With DFT-r2SCAN, we obtain for the (11-20) surface of NaRhSe2 in R-3m (5.7 Å film) a vacuum work function of 4.3 eV.